DFT results

SrNiAuCd in R3m | HSE12 | average DOS within approximately ±0.2 eV of the Fermi level 0.368 states/eV per atom | mean Fermi speed 7.881 10⁵ m/s